3C-SiC (F$\bar{4}$3m), H on the C site (H$_{C}$), +3 charge state, 1 × 10²⁰ defects per cm³, excluding phonon scattering by free carriers by HSE06 (partly with r2SCAN force constants) + T-matrix and Boltzmann transport (remark: the same calculation in r2SCAN missed its lab check on dopants that give free carriers; the defect's scattering is probably a little low; from a small supercell, whose images affect the defect strongly; rough, as an atom is too loosely held to be harmonic) → lattice thermal conductivity κ$_{L}$ at 300 K including only the force-constant perturbation of the defect 199 W/m·K
diamond cubic Si, substitutional Li impurity (Li$_{Si}$), 1 × 10^20 defects per cm^3, each with charge -1 and 2 unpaired electrons, no phonon scattering by free carriers by r2SCAN + T-matrix and Boltzmann transport (remark: this method missed its lab check on dopants that give free carriers; leaves out scattering by the defect's spin or reorientation; rough, as its electronic state depends on the k-points; rough, as an atom is too loosely held to be harmonic) → κ$_{L}$ (300 K, boundary MFP 20 nm) 12.2 W/m·K, κ$_{L}$ (300 K, boundary MFP 100 nm) 20.7 W/m·K, κ$_{L}$ (300 K, boundary MFP 1000 nm) 27.4 W/m·K
ZnInGaO$_{4}$ (R3m), W on the In site (W$_{In}$), ordered structure, charge state +3, phonon-carrier scattering neglected, defect concentration 1×10²⁰ cm⁻³, directionally averaged by r2SCAN + T-matrix and Boltzmann transport (remark: this method missed its lab check on dopants that give free carriers; the defect's scattering is probably a little low; the change in the bonds probably reaches beyond the atoms calculated; the real, disordered material conducts heat much less well) → κ$_{L}$ (300 K, boundary MFP 20 nm) 4.38 W/m·K, κ$_{L}$ (300 K, boundary MFP 100 nm) 6.75 W/m·K, κ$_{L}$ (300 K, boundary MFP 1000 nm) 10.8 W/m·K
B1 MgO, Rh on the Mg site (Rh$_{Mg}$), +1 charge state, 1 × 10²⁰ defects per cm³, excluding phonon scattering by free carriers by PBEsol (partly with r2SCAN force constants) + T-matrix and Boltzmann transport (remark: the same calculation in r2SCAN missed its lab check on dopants that give free carriers; the defect's scattering is probably a little low) → lattice thermal conductivity κ$_{L}$ at 300 K including only the force-constant perturbation of the defect 50.5 W/m·K
hexagonal GaN, La on the Ga site (La$_{Ga}$), neutral defects, 1 × 10²⁰ cm⁻³, directionally averaged by PBEsol (partly with r2SCAN force constants) + T-matrix and Boltzmann transport (remark: the same calculation in r2SCAN missed its lab check; from a small supercell, whose images affect the defect strongly) → lattice thermal conductivity κ$_{L}$ at 300 K in the mass-only approximation for defect scattering 138 W/m·K, lattice thermal conductivity κ$_{L}$ at 300 K including only the force-constant perturbation of the defect 104 W/m·K
zinc-blende BAs, interstitial Al atom (Al$_{i}$), +1 charge state, 1 × 10²⁰ defects per cm³, excluding phonon scattering by free carriers by PBEsol (partly with r2SCAN force constants) + T-matrix and Boltzmann transport (remark: the same calculation in r2SCAN missed its lab check on dopants that give free carriers; rough, as its electronic state depends on the k-points; the force constants are rough) → κ$_{L}$ (300 K, boundary MFP 20 nm) 15.4 W/m·K, κ$_{L}$ (300 K, boundary MFP 100 nm) 34.2 W/m·K, κ$_{L}$ (300 K, boundary MFP 1000 nm) 63.5 W/m·K
zinc-blende InP, Er on In's site, neutral by r2SCAN + T-matrix and Boltzmann transport (remark: this method missed its lab check) → κ$_{lat}$(300 K) at a defect concentration of 1×10¹⁷ cm⁻³ 63.8 W/m·K, k$_{L}$ (300 K, defect conc. 1e18 cm⁻³) 60.7 W/m·K, lattice heat conductivity for 1 × 10¹⁹ defects per cubic centimeter at 300 K 46.1 W/m·K, κ$_{ph}$ (T = 300 K, N$_{def}$ = 1 × 10²⁰ cm⁻³) 25.8 W/m·K, lattice part of the thermal conductivity at 300 K with 1 × 10²¹ defects per cm³ 11.6 W/m·K
α-Ga2O3 (R-3c), Na on Ga's site, charge -2, no free-carrier scattering, averaged over directions by r2SCAN + T-matrix and Boltzmann transport (remark: this method missed its lab check on dopants that give free carriers; the defect's scattering is probably a little low) → κ$_{lat}$(300 K) at a defect concentration of 1×10¹⁷ cm⁻³ 16.3 W/m·K, k$_{L}$ (300 K, defect conc. 1e18 cm⁻³) 16.3 W/m·K, lattice heat conductivity for 1 × 10¹⁹ defects per cubic centimeter at 300 K 16.2 W/m·K, κ$_{ph}$ (T = 300 K, N$_{def}$ = 1 × 10²⁰ cm⁻³) 15.2 W/m·K, lattice part of the thermal conductivity at 300 K with 1 × 10²¹ defects per cm³ 10.7 W/m·K
rutile SnO2 (P42/mnm), vacancy on O's site, charge +2, no free-carrier scattering, 1e20 defects/cm³ by HSE06 (partly with r2SCAN force constants) + T-matrix and Boltzmann transport (remark: the same calculation in r2SCAN missed its lab check on dopants that give free carriers; the defect's scattering is probably a little low; a lower structure may have been missed; this charge state may not be the stable one) → lattice thermal conductivity perpendicular to the c axis at 300 K 29.4 W/m·K, lattice thermal conductivity along the c axis at 300 K 45.0 W/m·K
zinc-blende AlP (F$\bar{4}$3m), Ti on the Al site (Ti$_{Al}$), +1 charge state, 1 × 10²⁰ defects per cm³, excluding phonon scattering by free carriers by PBEsol (partly with r2SCAN force constants) + T-matrix and Boltzmann transport (remark: the same calculation in r2SCAN missed its lab check on dopants that give free carriers; the defect's scattering is probably a little low) → κ$_{L}$ (300 K, boundary MFP 20 nm) 9.35 W/m·K, κ$_{L}$ (300 K, boundary MFP 100 nm) 18.4 W/m·K, κ$_{L}$ (300 K, boundary MFP 1000 nm) 32.0 W/m·K
zinc-blende Ge$_{0.5}$Si$_{0.5}$, Sn on the Ge site (Sn$_{Ge}$), ordered model, charge q = 0 by HSE06 (partly with r2SCAN force constants) + T-matrix and Boltzmann transport (remark: the same calculation in r2SCAN missed its lab check; the real, disordered material conducts heat much less well) → κ$_{lat}$(300 K) at a defect concentration of 1×10¹⁷ cm⁻³ 133 W/m·K, k$_{L}$ (300 K, defect conc. 1e18 cm⁻³) 131 W/m·K, lattice heat conductivity for 1 × 10¹⁹ defects per cubic centimeter at 300 K 117 W/m·K, κ$_{ph}$ (T = 300 K, N$_{def}$ = 1 × 10²⁰ cm⁻³) 74.2 W/m·K, lattice part of the thermal conductivity at 300 K with 1 × 10²¹ defects per cm³ 32.1 W/m·K
cubic GaAs, interstitial Na atom (Na$_{i}$), +1 charge state, 1 × 10²⁰ defects per cm³, excluding phonon scattering by free carriers by HSE06 (partly with r2SCAN force constants) + T-matrix and Boltzmann transport (remark: the same calculation in r2SCAN missed its lab check on dopants that give free carriers; the defect's scattering is probably a little low) → κ$_{L}$ (300 K, boundary MFP 20 nm) 5.79 W/m·K, κ$_{L}$ (300 K, boundary MFP 100 nm) 12.3 W/m·K, κ$_{L}$ (300 K, boundary MFP 1000 nm) 23.6 W/m·K
2H-AlN, Ce on the Al site (Ce$_{Al}$), charge state +1, free-carrier scattering neglected, directionally averaged by r2SCAN + T-matrix and Boltzmann transport (remark: this method missed its lab check on dopants that give free carriers; the defect's scattering is probably a little low) → κ$_{lat}$(300 K) at a defect concentration of 1×10¹⁷ cm⁻³ 340 W/m·K, k$_{L}$ (300 K, defect conc. 1e18 cm⁻³) 318 W/m·K, lattice heat conductivity for 1 × 10¹⁹ defects per cubic centimeter at 300 K 246 W/m·K, κ$_{ph}$ (T = 300 K, N$_{def}$ = 1 × 10²⁰ cm⁻³) 109 W/m·K, lattice part of the thermal conductivity at 300 K with 1 × 10²¹ defects per cm³ 27.4 W/m·K
sapphire (Al$_{2}$O$_{3}$), H on the O site (H$_{O}$), q = -1, H relaxed off-site to a vacancy–interstitial-like geometry, no electron–phonon scattering, isotropic average by PBEsol (partly with r2SCAN force constants) + T-matrix and Boltzmann transport (remark: the same calculation in r2SCAN missed its lab check on dopants that give free carriers; the defect's scattering is probably a little low) → κ$_{lat}$(300 K) at a defect concentration of 1×10¹⁷ cm⁻³ 36.4 W/m·K, k$_{L}$ (300 K, defect conc. 1e18 cm⁻³) 36.3 W/m·K, lattice heat conductivity for 1 × 10¹⁹ defects per cubic centimeter at 300 K 35.1 W/m·K, κ$_{ph}$ (T = 300 K, N$_{def}$ = 1 × 10²⁰ cm⁻³) 28.0 W/m·K, lattice part of the thermal conductivity at 300 K with 1 × 10²¹ defects per cm³ 14.1 W/m·K
cubic In$_{2}$O$_{3}$, Ga on the In site (Ga$_{In}$), In(S$_{6}$) site, q = 0 by HSE06 (partly with r2SCAN force constants) + T-matrix and Boltzmann transport (remark: the same calculation in r2SCAN missed its lab check) → κ$_{lat}$(300 K) at a defect concentration of 1×10¹⁷ cm⁻³ 12.8 W/m·K, k$_{L}$ (300 K, defect conc. 1e18 cm⁻³) 12.8 W/m·K, lattice heat conductivity for 1 × 10¹⁹ defects per cubic centimeter at 300 K 12.7 W/m·K, κ$_{ph}$ (T = 300 K, N$_{def}$ = 1 × 10²⁰ cm⁻³) 12.4 W/m·K, lattice part of the thermal conductivity at 300 K with 1 × 10²¹ defects per cm³ 10.7 W/m·K
C (Fd$\bar{3}$m), substitutional Fe impurity (Fe$_{C}$), neutral charge state, defect density 1×10²⁰ cm⁻³ by PBEsol (partly with r2SCAN force constants) + T-matrix and Boltzmann transport (remark: the same calculation in r2SCAN missed its lab check; from a small supercell, whose images affect the defect strongly) → lattice thermal conductivity κ$_{L}$ at 300 K in the mass-only approximation for defect scattering 683 W/m·K, lattice thermal conductivity κ$_{L}$ at 300 K including only the force-constant perturbation of the defect 1030 W/m·K
monoclinic HfO2 (P21/c), S on O's site, threefold O site, neutral, S relaxed off the site, 1e20 defects/cm³, averaged over directions by PBEsol (partly with r2SCAN force constants) + T-matrix and Boltzmann transport (remark: the same calculation in r2SCAN missed its lab check; the host's anharmonic force constants fit less well than usual) → lattice thermal conductivity κ$_{L}$ at 300 K in the mass-only approximation for defect scattering 13.0 W/m·K, lattice thermal conductivity κ$_{L}$ at 300 K including only the force-constant perturbation of the defect 11.3 W/m·K
zinc-blende BN, W on the B site (W$_{B}$), charge state q = 0, spin S = 1/2, defect density 1×10²⁰ cm⁻³ by r2SCAN + T-matrix and Boltzmann transport (remark: this method missed its lab check; leaves out scattering by the defect's spin or reorientation; the force constants are rough) → lattice thermal conductivity κ$_{L}$ at 300 K in the mass-only approximation for defect scattering 318 W/m·K, lattice thermal conductivity κ$_{L}$ at 300 K including only the force-constant perturbation of the defect 315 W/m·K
diamond-cubic Ge, interstitial Cu atom (Cu$_{i}$), +1 charge state, 1 × 10²⁰ defects per cm³, excluding phonon scattering by free carriers by r2SCAN + T-matrix and Boltzmann transport (remark: this method missed its lab check on dopants that give free carriers; rough, as an atom is too loosely held to be harmonic) → κ$_{L}$ (300 K, boundary MFP 20 nm) 7.14 W/m·K, κ$_{L}$ (300 K, boundary MFP 100 nm) 14.4 W/m·K, κ$_{L}$ (300 K, boundary MFP 1000 nm) 25.4 W/m·K
wurtzite ZnO (P6$_{3}$mc), Se on the O site (Se$_{O}$), neutral defects, 1 × 10²⁰ cm⁻³, directionally averaged by r2SCAN + T-matrix and Boltzmann transport (remark: this method missed its lab check) → lattice thermal conductivity κ$_{L}$ at 300 K in the mass-only approximation for defect scattering 41.6 W/m·K, lattice thermal conductivity κ$_{L}$ at 300 K including only the force-constant perturbation of the defect 37.5 W/m·K